DFT results

Q: What does PET-MAD-S 1.6 (machine-learned potential) give for Ga2B3N4P [R3m] (remark: doubtful: it includes the strain energy of another functional's geometry)?
A: The ΔH$_f$ is -0.59 eV atom⁻¹.

Q: What does DFT-PBE give for ScYAl2O6 [R32] (remark: doubtful: it includes the strain energy of another functional's geometry)?
A: The ΔH$_f$ is -3.20 eV atom⁻¹.

Q: What does DFT-PBE give for monoclinic Sc$_2$AlN$_3$ [#12]?
A: The ΔH$_f$ is -1.59 eV atom⁻¹.

Task: estimate the DFT-PBEsol result for orthorhombic CdSnMgO$_3$ [#25].
Answer: ΔH$_f$ -1.50 eV atom⁻¹

Task: estimate the WC result for Ti3V3Al2C4 [P3m1] (remark: doubtful: it includes the strain energy of another functional's geometry).
Answer: ΔH$_f$ -0.74 eV atom⁻¹

Task: estimate the DFT-PBEsol result for monoclinic HfZrNb$_4$N$_6$ [#12].
Answer: ΔH$_f$ -1.48 eV atom⁻¹

Q: What does PET-OMat-S (machine-learned potential) give for monoclinic W$_3$VGeSi$_7$ [#8]?
A: The ΔH$_f$ is -0.31 eV atom⁻¹.

Q: What does DFT-PBE give for cubic Sr2NiWO6 [Fm-3m] (remark: doubtful: it includes the strain energy of another functional's geometry)?
A: The ΔH$_f$ is -2.36 eV atom⁻¹.

Q: What does PET-MAD-S 1.6 (machine-learned potential) give for rhombohedral HgZn$_4$S$_5$ [#160]?
A: The ΔH$_f$ is -0.84 eV atom⁻¹.

Task: estimate the DFT-PBE result for tetragonal V$_5$SiBi$_2$ [#140].
Answer: ΔH$_f$ 0.09 eV atom⁻¹

Task: estimate the DFT-PBE result for NiAgSn2Al2 [P-6m2].
Answer: ΔH$_f$ 0.07 eV atom⁻¹

Q: What does DFT-PBE give for orthorhombic Sn$_2$GeSiO$_8$ [#44]?
A: The ΔH$_f$ is -1.79 eV atom⁻¹.

Task: estimate the PW91 result for Sn5Ge7 [P3] (remark: doubtful: it includes the strain energy of another functional's geometry).
Answer: ΔH$_f$ 0.06 eV atom⁻¹

Task: estimate the SCAN result for hexagonal GeSe [#194] (remark: doubtful: it includes the strain energy of another functional's geometry).
Answer: ΔH$_f$ -0.09 eV atom⁻¹
Experimentally, GeSe (Pnma) has a formation enthalpy of -50.3 kJ/mol (298.15 K).

Task: estimate the RPBE result for orthorhombic Tl$_4$AgInH$_8$ [#65] (remark: doubtful: it includes the strain energy of another functional's geometry).
Answer: ΔH$_f$ 0.46 eV atom⁻¹

Task: estimate the DFT-PBE result for orthorhombic ZnSiO$_3$ [#72].
Answer: ΔH$_f$ -2.23 eV atom⁻¹
Experimentally, ZnSiO3 (phase not stated) has a formation enthalpy of -294.6 kcal/mol, or -2.555 eV/atom (298 K).

Q: What does DFT-PBEsol give for orthorhombic Ba$_2$CaNb$_3$O$_9$ [#65]?
A: The ΔH$_f$ is -2.91 eV atom⁻¹.

Q: What does PBE+D3(BJ) give for trigonal TiSnSe$_4$ [#164]?
A: The ΔH$_f$ is -0.70 eV atom⁻¹.

Task: estimate the PET-MAD-S 1.6 (machine-learned potential) result for tetragonal HfGeN$_2$ [#123].
Answer: ΔH$_f$ -0.64 eV atom⁻¹

Q: What does PBE+D3 give for orthorhombic Al$_3$P$_2$As [#44] (remark: doubtful: it includes the strain energy of another functional's geometry)?
A: The ΔH$_f$ is -0.59 eV atom⁻¹.

Task: estimate the PET-OMat-S (machine-learned potential) result for Co4B3 [C2/c].
Answer: ΔH$_f$ -0.27 eV atom⁻¹

Q: What does DFT-PBE give for rhombohedral AgSnTeSe [#160]?
A: The ΔH$_f$ is -0.22 eV atom⁻¹.

Q: What does DFT-PBE give for Hf3SnO8 [Cmmm]?
A: The ΔH$_f$ is -2.88 eV atom⁻¹.

Q: What does DFT (LDA) give for monoclinic Cs$_4$P$_2$S$_5$ [#8] (remark: doubtful: it includes the strain energy of another functional's geometry)?
A: The ΔH$_f$ is -0.97 eV atom⁻¹.

Task: estimate the DFT-PBEsol result for orthorhombic GaAlNSb [#25].
Answer: ΔH$_f$ -0.18 eV atom⁻¹

Q: What does DFT-PBEsol give for Ni4SiGe3 [Pm]?
A: The ΔH$_f$ is -0.42 eV atom⁻¹.

Task: estimate the DFT-PBEsol result for hexagonal Au$_3$Cu$_3$Sn$_2$ [#187].
Answer: ΔH$_f$ -0.02 eV atom⁻¹

Q: What does DFT-PBE give for antiperovskite Fe3GaN [Pm-3m]?
A: The ΔH$_f$ is -0.18 eV atom⁻¹.

Q: What does DFT-PBE give for ReMoO6 [P4/mmm] (remark: doubtful)?
A: The ΔH$_f$ is -1.78 eV atom⁻¹.

Q: What does DFT (r2SCAN) give for tetragonal TaVO$_5$ [#107] (remark: doubtful: it includes the strain energy of another functional's geometry)?
A: The ΔH$_f$ is -2.56 eV atom⁻¹.

Task: estimate the DFT-PBE result for NaCl-type LaTe.
Answer: ΔH$_f$ -1.59 eV atom⁻¹
In experiments on it, the formation enthalpy is -279.2 kJ/mol (298 K, Knudsen effusion mass spectrometry).

Q: What does DFT (LDA) give for rhombohedral Zn$_7$S$_4$Se$_3$ [#160] (R3m atomic arrangement with 43% mixed pairs)?
A: The ΔH$_f$ is -0.82 eV atom⁻¹.